First-principles data

CoPdNi intermetallic in P3m1 by PBE => total magnetic moment per atom 0.9 Bohr magnetons per atom
hafnium vanadium sulfide HfVS4 in P2_1/m by PBEsol => total magnetic moment per atom 0.2 Bohr magnetons per atom
La2CrMnS6 in Fm-3m by LDA => total magnetic moment per atom 0.7 Bohr magnetons per atom
gamma-HMnO2 in P21/c, at 16 GPa by WC => total magnetic moment per atom 0.0 Bohr magnetons per atom
cubic PbVO3 in Pm-3m by HSE06 (remark: doubtful) => total magnetic moment per atom 0.2 Bohr magnetons per atom
vanadium hafnium selenide VHf2Se6 in P-3m1 by HSE06 => total magnetic moment per atom 0.1 Bohr magnetons per atom
ordered CrSe0.5Te0.5 in Amm2, (100) plane strained biaxially by -2.25% by RPBE => total magnetic moment per atom 0.0 Bohr magnetons per atom
AlFe3O6 in R3 by PBE+U => total magnetic moment per atom 0.5 Bohr magnetons per atom
SrBiFeMnO6 in R3 by PBE+U => total magnetic moment per atom 0.8 Bohr magnetons per atom
titanium chromium iron boride Ti3Cr2Fe2B3 in R-3m by PBE => total magnetic moment per atom 0.0 Bohr magnetons per atom
Zr2OsCo3 in R-3m by PBE => total magnetic moment per atom 0.2 Bohr magnetons per atom
CoCu intermetallic in P-6m2 by PBE => total magnetic moment per atom 0.8 Bohr magnetons per atom
MnRh2Sn intermetallic in Fm-3m, at the lattice parameters of MnRh2Ge by PBEsol => total magnetic moment per atom 1.1 Bohr magnetons per atom [expt.: unstrained MnRh2Sn (Heusler, Fm-3m): saturation moment per atom = 0.775 μB (5 K)]
Fe5NiO8 in R-3m, +0.5% biaxial strain in the (0001) plane by LDA (remark: not the ground state; doubtful: the cells may be in different spin or electronic states, so their differences needn't come from the stated change) => total magnetic moment per atom 1.6 Bohr magnetons per atom
cobalt gold silicide CoAu6Si in P4/mmm by r2SCAN => total magnetic moment per atom 0.0 Bohr magnetons per atom
CrAsS4, atomically thin sheet, isotropic in-plane strain of +0.75% by PBE (remark: not the ground state) => total magnetic moment per atom 0.5 Bohr magnetons per atom
B2 CoFe by r2SCAN+rVV10 => total magnetic moment per atom 2.4 Bohr magnetons per atom [expt.: saturation moment per atom = 2.4 μB (nearly complete atomic order)]
vanadium telluride VTe2, atomically thin sheet by PBEsol => total magnetic moment per atom 0.3 Bohr magnetons per atom
lithium chromium zinc oxide LiCr3Zn2O8 in R-3m by PBE+U => total magnetic moment per atom 0.5 Bohr magnetons per atom
iron oxide Fe2O3 in R-3c, (0001) plane strained biaxially by -1.5% by WC => total magnetic moment per atom 0.4 Bohr magnetons per atom [expt.: unstrained Fe2O3 (γ, Fd-3m): saturation moment per atom = 0.48 μB (per Fe8/3O4 formula unit)]
barium gadolinium copper selenide BaGdCuSe3 in Cmcm by PBE+U => total magnetic moment per atom 1.2 Bohr magnetons per atom
RuCoNi2 in F-43m, on the lattice of FeCoNi2 by PBE => total magnetic moment per atom 0.9 Bohr magnetons per atom
PtFe intermetallic in R-3m by WC => total magnetic moment per atom 1.6 Bohr magnetons per atom [expt.: PtFe (L1_0, P4/mmm): saturation moment per atom = 1.7 μB (approximate value, magnetometry)]
potassium sodium manganese arsenide K2NaMnAs2 in Ibam by PBE => total magnetic moment per atom 0.7 Bohr magnetons per atom